Relaxed structures from a DFT study of Zr on Si's site at the perfect screw dislocation in Si (Fd-3m)

They can include metastable forms and reference structures, such as a clean host or a free molecule. Learned potentials proposed many of the starting structures, and made any amorphous part.

The defect in the dipole's cell (Si575Zr), relaxed in r2SCAN:
576
Lattice="20.3435 -18.8596 1.9249 19.8426 18.8596 -1.9245 0 0 15.3992" pbc="T T T"
Si 28.89 9.822 -0.938
Si 13.284 8.965 -0.69
Si 26.657 9.076 -0.717
Si 13.281 6.61 -0.623
Si 15.503 9.773 -0.552
Si 24.412 13.01 -0.569
Si 17.765 5.875 -0.455
Si 24.437 5.924 -0.509
Si 19.974 9.039 -0.487
Si 22.195 9.845 -0.525
Si 15.501 12.131 -0.527
Si 22.189 12.204 -0.482
Si 24.446 3.569 -0.359
Si 19.983 6.683 -0.439
Si 17.719 12.936 -0.449
Si 22.234 2.762 -0.282
Si 17.793 3.521 -0.312
Si 17.697 15.292 -0.328
Si 19.909 16.105 -0.3
Si 19.847 18.457 -0.062
Si 26.631 -0.418 0.049
Si 15.736 0.364 -0.024
Si 39.053 0.386 -0.007
Si 13.571 -0.452 0.051
Si 5.596 0.442 0.077
Si 32.069 2.828 0.168
Si 34.4 3.475 0.287
Si 24.629 -3.527 0.406
Si 13.505 -2.81 0.361
Si 28.745 0.447 0.352
Si 5.487 2.786 0.353
Si 11.319 -3.699 0.645
Si 26.846 -2.733 0.555
Si 7.719 3.509 0.606
Si 11.307 -6.018 0.722
Si 7.712 5.883 0.702
Si 29.142 -6.671 0.84
Si 29.98 6.758 0.94
Si 9.054 -6.679 1.047
Si 9.926 9.016 0.971
Si 30.002 9.094 0.97
Si 9.927 6.652 1.051
Si 31.356 -5.896 1.179
Si 27.746 6.012 1.213
Si 12.161 9.763 1.189
Si 31.343 -3.52 1.266
Si 14.412 5.844 1.349
Si 25.545 9.851 1.256
Si 25.544 12.216 1.308
Si 6.763 -2.662 1.378
Si 12.208 2.678 1.352
Si 27.629 3.694 1.363
Si 16.635 6.644 1.444
Si 23.323 6.708 1.427
Si 16.628 8.999 1.388
Si 23.318 9.065 1.385
Si 18.847 9.806 1.436
Si 14.373 12.93 1.374
Si 4.545 -3.486 1.498
Si 33.562 -2.756 1.489
Si 14.428 3.487 1.497
Si 21.104 5.903 1.496
Si 18.838 12.162 1.47
Si 21.057 12.967 1.465
Si 10.287 -0.548 1.603
Si 18.916 2.735 1.649
Si 25.486 2.783 1.606
Si 21.127 3.546 1.634
Si 21.029 15.322 1.596
Si 33.43 -0.394 1.725
Si 23.319 -0.393 1.94
Si 2.195 0.416 1.897
Si 12.407 0.354 1.885
Si 18.989 0.385 1.914
Si 25.48 0.418 1.878
Si 35.671 0.376 1.869
Si 16.782 -0.43 1.96
Si 6.679 -0.337 2.023
Si 19.157 -16.121 2.163
Si 21.368 -15.308 2.193
Si 21.272 -3.546 2.216
Si 16.833 -2.783 2.189
Si 35.582 2.724 2.171
Si 21.348 -12.953 2.326
Si 19.087 -6.702 2.34
Si 14.62 -3.585 2.292
Si 23.481 -2.735 2.266
Si 4.362 3.574 2.279
Si 16.884 -12.219 2.365
Si 23.566 -12.151 2.405
Si 16.877 -9.86 2.42
Si 23.564 -9.794 2.44
Si 19.097 -9.058 2.379
Si 14.634 -5.939 2.421
Si 21.304 -5.899 2.352
Si 31.124 3.493 2.438
Si 14.665 -13.03 2.455
Si 25.786 -6.634 2.518
Si 10.155 -2.771 2.513
Si 12.414 -9.082 2.628
Si 25.784 -8.988 2.579
Si 12.418 -6.735 2.634
Si 28.032 -3.505 2.594
Si 28.024 -5.871 2.707
Si 8.819 2.869 2.652
Si 31.142 5.847 2.723
Si 8.713 0.563 2.929
Si 28.78 0.554 2.852
Si 28.877 9.868 2.941
Si 7.934 -5.863 3.043
Si 11.062 5.849 3.044
Si 32.506 -6.745 3.1
Si 28.904 2.868 3.114
Si 7.946 -3.495 3.155
Si 30.242 -2.774 3.219
Si 11.066 3.483 3.184
Si 13.286 6.636 3.232
Si 26.649 6.729 3.193
Si 13.278 8.998 3.164
Si 26.654 9.087 3.169
Si 15.505 9.783 3.291
Si 22.192 9.838 3.324
Si 15.496 12.14 3.308
Si 24.408 12.999 3.271
Si 34.697 -3.565 3.407
Si 17.759 5.869 3.395
Si 24.429 5.935 3.358
Si 19.978 6.677 3.41
Si 19.971 9.034 3.361
Si 22.186 12.196 3.366
Si 17.715 12.943 3.398
Si 36.915 -2.775 3.529
Si 3.396 -2.719 3.479
Si 15.568 2.699 3.481
Si 17.784 3.513 3.538
Si 24.41 3.581 3.519
Si 17.692 15.301 3.517
Si 19.905 16.108 3.55
Si 22.216 2.764 3.598
Si 26.753 -0.352 3.748
Si 36.86 -0.419 3.743
Si 3.244 -0.378 3.81
Si 15.608 0.357 3.835
Si 32.485 0.373 3.805
Si 39.071 0.387 3.81
Si 19.833 18.459 3.804
Si 13.382 -0.457 3.934
Si 20.094 -0.406 3.872
Si 5.409 0.436 3.893
Si 22.281 0.412 3.853
Si 22.494 -16.094 4.09
Si 17.983 -15.344 4.094
Si 17.948 -3.572 4.13
Si 20.158 -2.758 4.112
Si 30.38 -0.555 4.138
Si 13.491 -2.8 4.211
Si 5.48 2.795 4.201
Si 34.499 3.488 4.197
Si 18.005 -12.989 4.265
Si 24.688 -12.933 4.332
Si 20.226 -12.183 4.26
Si 20.22 -9.826 4.306
Si 15.754 -6.728 4.333
Si 22.435 -6.663 4.302
Si 17.971 -5.926 4.258
Si 24.631 -3.495 4.252
Si 32.267 2.701 4.297
Si 13.531 -12.243 4.424
Si 15.755 -9.084 4.361
Si 22.442 -9.022 4.35
Si 24.657 -5.857 4.399
Si 26.85 -2.678 4.375
Si 26.911 -12.152 4.505
Si 13.537 -9.89 4.501
Si 26.911 -9.798 4.52
Si 11.259 -3.521 4.461
Si 7.663 3.685 4.491
Si 11.265 -5.894 4.561
Si 7.672 6.003 4.568
Si 29.146 -6.69 4.695
Si 30.017 6.658 4.715
Si 29.14 -9.047 4.767
Si 9.931 9.022 4.823
Si 30.018 9.022 4.782
Si 9.043 -6.638 4.925
Si 9.924 6.665 4.896
Si 31.399 -6.024 5.014
Si 31.409 -3.705 5.082
Si 27.803 5.886 5.059
Si 12.159 9.774 5.067
Si 25.526 9.879 5.111
Si 6.773 -2.696 5.2
Si 12.218 2.65 5.231
Si 27.809 3.511 5.163
Si 14.412 5.833 5.197
Si 16.626 9.003 5.236
Si 23.309 9.07 5.242
Si 25.528 12.233 5.167
Si 14.386 12.901 5.233
Si 4.551 -3.503 5.337
Si 33.594 -2.807 5.349
Si 21.095 5.907 5.35
Si 16.634 6.643 5.295
Si 23.312 6.713 5.285
Si 18.849 9.807 5.284
Si 18.84 12.165 5.316
Si 21.062 12.972 5.313
Si 25.578 2.785 5.417
Si 14.438 3.471 5.353
Si 21.037 15.33 5.441
Si 8.692 0.532 5.45
Si 18.902 2.736 5.504
Si 21.108 3.553 5.497
Si 33.661 -0.446 5.632
Si 6.573 -0.372 5.729
Si 18.965 0.384 5.744
Si 25.68 0.439 5.688
Si 35.828 0.361 5.735
Si 16.777 -0.435 5.766
Si 23.457 -0.377 5.779
Si 2.198 0.414 5.791
Si 12.303 0.325 5.88
Si 19.138 -16.121 5.983
Si 21.36 -15.316 6.026
Si 16.823 -2.785 6.031
Si 14.613 -3.594 6.137
Si 21.286 -3.533 6.069
Si 23.502 -2.72 6.124
Si 35.664 2.702 6.052
Si 4.361 3.573 6.126
Si 21.353 -12.96 6.172
Si 16.879 -12.213 6.214
Si 19.098 -9.052 6.231
Si 19.091 -6.696 6.192
Si 21.311 -5.889 6.204
Si 14.657 -13.016 6.309
Si 23.572 -12.158 6.253
Si 16.876 -9.856 6.271
Si 23.565 -9.802 6.288
Si 14.63 -5.949 6.262
Si 12.406 -9.088 6.446
Si 25.792 -9.02 6.422
Si 12.407 -6.731 6.435
Si 25.785 -6.658 6.361
Si 28.007 -3.508 6.413
Si 8.824 2.754 6.359
Si 31.125 3.478 6.389
Si 28.01 -5.874 6.548
Si 10.163 -2.879 6.508
Si 31.141 5.845 6.573
Si 30.364 -0.586 6.655
Si 10.268 -0.574 6.782
Si 28.895 9.812 6.765
Si 7.913 -5.848 6.915
Si 30.257 -2.892 6.927
Si 11.044 5.845 6.887
Si 32.503 -6.731 6.999
Si 7.914 -3.486 7.043
Si 11.031 3.478 7.006
Si 26.658 6.726 6.985
Si 13.285 8.965 7.01
Si 26.659 9.075 6.985
Si 28.931 2.764 7.102
Si 13.281 6.61 7.077
Si 15.504 9.772 7.146
Si 24.409 13.012 7.135
Si 17.765 5.879 7.249
Si 24.444 5.926 7.195
Si 19.972 9.042 7.216
Si 22.193 9.846 7.18
Si 15.503 12.129 7.17
Si 22.185 12.205 7.221
Si 34.719 -3.611 7.26
Si 3.413 -2.72 7.322
Si 15.582 2.707 7.344
Si 24.467 3.571 7.343
Si 19.984 6.685 7.267
Si 17.721 12.933 7.251
Si 36.924 -2.788 7.39
Si 22.25 2.766 7.43
Si 17.792 3.524 7.398
Si 17.7 15.288 7.372
Si 19.911 16.104 7.399
Si 32.411 0.306 7.519
Si 36.886 -0.438 7.643
Si 19.852 18.456 7.638
Si 3.371 -0.376 7.67
Si 20.081 -0.404 7.697
Si 26.671 -0.372 7.726
Si 15.734 0.365 7.678
Si 22.288 0.412 7.654
Si 39.074 0.383 7.683
Si 13.57 -0.452 7.753
Si 5.596 0.441 7.775
Si 22.493 -16.092 7.934
Si 18.035 -15.34 7.953
Si 17.942 -3.565 7.976
Si 20.154 -2.754 7.957
Si 28.793 0.537 7.993
Si 5.485 2.785 8.048
Si 34.538 3.467 8.049
Si 18.013 -12.986 8.11
Si 20.231 -12.181 8.104
Si 17.965 -5.922 8.107
Si 24.645 -3.507 8.103
Si 13.503 -2.811 8.062
Si 24.692 -12.932 8.189
Si 20.223 -9.825 8.152
Si 15.752 -9.082 8.213
Si 22.444 -9.021 8.197
Si 15.746 -6.725 8.184
Si 22.437 -6.665 8.15
Si 24.66 -5.865 8.245
Si 26.867 -2.699 8.245
Si 32.321 2.631 8.15
Si 13.527 -12.231 8.281
Si 13.524 -9.867 8.348
Si 11.318 -3.701 8.346
Si 7.717 3.508 8.303
Si 26.906 -12.132 8.403
Si 26.909 -9.782 8.397
Si 11.307 -6.02 8.422
Si 7.711 5.882 8.401
Si 29.144 -6.677 8.539
Si 29.144 -9.04 8.618
Si 30.03 6.656 8.583
Si 30.031 9.021 8.641
Si 9.925 9.014 8.672
Si 9.056 -6.686 8.756
Si 9.926 6.65 8.751
Si 31.359 -5.91 8.879
Si 27.776 6.008 8.897
Si 12.161 9.758 8.891
Si 31.355 -3.537 8.968
Si 27.785 3.692 8.987
Si 25.549 9.848 8.957
Si 25.545 12.214 9.01
Si 6.76 -2.659 9.084
Si 12.204 2.678 9.052
Si 14.41 5.845 9.05
Si 16.632 6.647 9.146
Si 23.335 6.705 9.132
Si 16.624 9.003 9.091
Si 23.321 9.063 9.088
Si 18.845 9.808 9.138
Si 14.38 12.907 9.085
Si 4.541 -3.484 9.201
Si 33.602 -2.849 9.184
Si 14.424 3.487 9.199
Si 21.113 5.903 9.2
Si 18.835 12.163 9.174
Si 21.053 12.969 9.168
Si 10.285 -0.548 9.304
Si 25.596 2.793 9.275
Si 21.143 3.547 9.343
Si 21.025 15.323 9.3
Si 33.522 -0.522 9.423
Si 18.927 2.737 9.355
Si 23.343 -0.382 9.634
Si 35.727 0.348 9.569
Si 2.199 0.415 9.597
Si 12.404 0.355 9.585
Si 18.99 0.386 9.616
Si 25.511 0.432 9.565
Si 16.783 -0.431 9.661
Si 6.674 -0.336 9.727
Si 19.186 -16.122 9.832
Si 21.388 -15.305 9.874
Si 21.28 -3.54 9.914
Si 16.832 -2.784 9.889
Si 35.736 2.7 9.881
Si 21.352 -12.951 10.021
Si 19.089 -6.701 10.038
Si 14.62 -3.588 9.992
Si 23.491 -2.725 9.963
Si 4.362 3.574 9.976
Si 16.886 -12.221 10.063
Si 23.569 -12.148 10.102
Si 16.877 -9.863 10.118
Si 23.568 -9.791 10.137
Si 19.099 -9.057 10.078
Si 14.633 -5.944 10.12
Si 21.307 -5.895 10.05
Si 14.663 -13.029 10.151
Si 25.791 -6.63 10.216
Si 10.153 -2.771 10.212
Si 12.418 -9.09 10.325
Si 25.787 -8.985 10.277
Si 12.418 -6.741 10.332
Si 28.043 -3.501 10.285
Si 31.239 3.444 10.254
Si 28.028 -5.868 10.403
Si 8.813 2.869 10.353
Si 31.181 5.82 10.432
Si 28.815 0.554 10.516
Si 8.709 0.563 10.63
Si 28.901 9.826 10.618
Si 7.935 -5.867 10.745
Si 11.059 5.849 10.745
Si 32.507 -6.752 10.805
Si 28.955 2.856 10.825
Si 7.945 -3.497 10.857
Si 30.252 -2.777 10.914
Si 11.06 3.483 10.884
Si 13.284 6.635 10.934
Si 26.679 6.715 10.883
Si 13.277 8.997 10.868
Si 26.67 9.074 10.864
Si 15.503 9.781 11
Si 22.192 9.838 11.023
Si 15.495 12.137 11.026
Si 24.408 12.999 10.971
Si 34.713 -3.598 11.129
Si 17.758 5.869 11.094
Si 24.456 5.926 11.059
Si 19.979 6.677 11.108
Si 19.97 9.034 11.061
Si 22.186 12.196 11.066
Si 17.714 12.941 11.105
Si 36.924 -2.789 11.237
Si 3.392 -2.717 11.182
Si 15.566 2.698 11.179
Si 17.782 3.513 11.235
Si 24.493 3.571 11.207
Si 17.689 15.297 11.23
Si 22.269 2.766 11.294
Si 19.901 16.108 11.257
Si 26.78 -0.346 11.433
Si 32.558 0.247 11.439
Si 3.24 -0.377 11.515
Si 36.878 -0.435 11.462
Si 15.606 0.357 11.534
Si 22.297 0.415 11.547
Si 39.084 0.382 11.517
Si 19.829 18.459 11.518
Si 13.381 -0.458 11.632
Si 20.106 -0.402 11.568
Si 5.405 0.438 11.596
Si 22.497 -16.094 11.785
Si 18.087 -15.342 11.787
Si 17.953 -3.569 11.828
Si 20.164 -2.755 11.809
Si 30.403 -0.553 11.815
Si 34.648 3.485 11.849
Si 24.64 -3.489 11.948
Si 13.49 -2.802 11.909
Si 32.545 2.518 11.946
Si 5.472 2.796 11.904
Si 18.018 -12.988 11.962
Si 24.688 -12.933 12.03
Si 20.235 -12.178 11.958
Si 20.226 -9.821 12.003
Si 22.447 -9.017 12.048
Si 15.757 -6.726 12.032
Si 22.44 -6.658 11.999
Si 17.975 -5.924 11.957
Si 13.555 -12.242 12.131
Si 15.764 -9.083 12.061
Si 24.662 -5.852 12.097
Si 26.862 -2.674 12.067
Si 26.911 -12.152 12.204
Si 13.546 -9.888 12.2
Si 26.911 -9.798 12.219
Si 11.258 -3.523 12.158
Si 7.657 3.685 12.192
Si 11.267 -5.897 12.256
Si 7.67 6.004 12.268
Si 29.145 -6.689 12.394
Si 29.139 -9.047 12.466
Si 30.062 6.65 12.458
Si 9.929 9.024 12.523
Si 30.034 9.02 12.484
Si 9.054 -6.667 12.612
Si 9.922 6.666 12.596
Si 31.397 -6.024 12.714
Si 31.408 -3.706 12.786
Si 27.825 5.893 12.774
Si 12.157 9.777 12.769
Si 25.532 9.873 12.802
Si 6.771 -2.694 12.899
Si 12.215 2.649 12.929
Si 27.842 3.512 12.891
Si 14.41 5.832 12.897
Si 16.626 9 12.939
Si 23.314 9.066 12.935
Si 25.531 12.227 12.861
Si 14.378 12.915 12.947
Si 4.55 -3.502 13.037
Si 21.099 5.906 13.044
Si 16.633 6.641 12.995
Si 23.318 6.708 12.976
Si 18.849 9.806 12.984
Si 18.841 12.164 13.019
Si 21.062 12.972 13.013
Si 33.596 -2.82 13.06
Si 25.612 2.759 13.149
Si 14.435 3.47 13.05
Si 21.038 15.329 13.144
Si 8.691 0.533 13.151
Si 18.908 2.735 13.193
Si 21.119 3.551 13.178
Si 33.653 -0.462 13.356
Si 6.571 -0.37 13.429
Si 18.97 0.384 13.438
Si 25.702 0.414 13.391
Si 35.818 0.362 13.436
Zr 30.646 3.68 13.441
Si 16.779 -0.434 13.462
Si 23.465 -0.377 13.476
Si 2.194 0.414 13.499
Si 12.302 0.324 13.579
Si 19.173 -16.127 13.702
Si 21.382 -15.317 13.734
Si 16.826 -2.784 13.728
Si 14.615 -3.592 13.835
Si 21.29 -3.531 13.767
Si 23.507 -2.722 13.821
Si 35.682 2.707 13.772
Si 4.358 3.573 13.835
Si 21.355 -12.961 13.873
Si 16.894 -12.211 13.917
Si 19.105 -9.049 13.93
Si 19.095 -6.693 13.891
Si 21.314 -5.888 13.902
Si 14.677 -13.022 14.01
Si 23.574 -12.157 13.953
Si 16.886 -9.852 13.971
Si 23.566 -9.801 13.988
Si 14.633 -5.946 13.96
Si 12.42 -9.083 14.145
Si 25.792 -9.02 14.121
Si 12.408 -6.726 14.133
Si 25.784 -6.658 14.06
Si 28.004 -3.506 14.113
Si 8.823 2.755 14.059
Si 28.008 -5.872 14.246
Si 10.164 -2.881 14.205
Si 30.349 -0.571 14.348
Si 31.193 6.022 14.431
Si 10.268 -0.576 14.481
Si 7.917 -5.857 14.599
Si 30.25 -2.879 14.621
Si 11.043 5.845 14.587
Si 32.5 -6.728 14.703
Si 7.916 -3.493 14.734
Si 11.031 3.478 14.706
Si 26.651 6.725 14.692
Si 34.701 -3.59 14.988
Si 3.413 -2.72 15.022
Si 15.583 2.706 15.037
Si 28.835 2.697 15.045
Si 36.912 -2.78 15.098
Si 32.356 0.428 15.16
Si 3.371 -0.376 15.372
Si 20.081 -0.402 15.393
Si 36.86 -0.428 15.355
Si 22.288 0.41 15.35
Si 22.489 -16.092 15.652
Si 18.048 -15.345 15.664
Si 17.946 -3.558 15.675
Si 20.157 -2.752 15.655
Si 18.016 -12.991 15.816
Si 20.232 -12.183 15.806
Si 17.974 -5.911 15.806
Si 24.69 -12.931 15.891
Si 20.222 -9.828 15.853
Si 15.773 -9.057 15.912
Si 22.441 -9.027 15.897
Si 15.757 -6.707 15.883
Si 22.431 -6.673 15.85
Si 24.651 -5.88 15.945
Si 13.576 -12.179 15.987
Si 13.551 -9.828 16.047
Si 26.905 -12.13 16.104
Si 26.908 -9.78 16.097
Si 29.144 -9.035 16.318
